Calculations on RhIrPdPt [R3m] with r²SCAN yield a Rh 4d electron count per atom (filled states) of 8.1, a Rh 4d-band center vs. EF (occupied states) of -3.19 eV, an Ir 5d electron count per atom (filled states) of 7.8, an Ir 5d-band center vs. EF (occupied states) of -3.74 eV, a Pd 4d electron count per atom (filled states) of 9.2 and a Pd 4d-band center vs. EF (occupied states) of -2.87 eV.
With r2SCAN+rVV10, we obtain for triclinic C₇H₈Cl₃N₄ORe [#2] a Re 5d electron count per atom (filled states) of 4.7, a DOS-weighted average of E − E_VBM over occupied Re 5d states of -4.03 eV, a C 2p electron count per atom (filled states) of 2.8, a DOS-weighted average of E − E_VBM over occupied C 2p states of -6.07 eV, an O 2p electron count per atom (filled states) of 4.4 and a DOS-weighted average of E − E_VBM over occupied O 2p states of -5.23 eV.
With r2SCAN+U, we obtain for monoclinic AgFeF₅ [#15] an Ag 4d electron count per atom (filled states) of 9.3, a DOS-weighted average of E − E_VBM over occupied Ag 4d states of -2.11 eV, a Fe 3d electron count per atom (filled states) of 5.5, a DOS-weighted average of E − E_VBM over occupied Fe 3d states of -5.78 eV, a F 2p electron count per atom (filled states) of 5.7 and a DOS-weighted average of E − E_VBM over occupied F 2p states of -3.10 eV.
With r²SCAN, we obtain for tetragonal Y₄Pd₁₅Sb [#123] a Sb 5p electron count per atom (filled states) of 3.0 and a Sb 5p-band center vs. EF (occupied states) of -4.92 eV.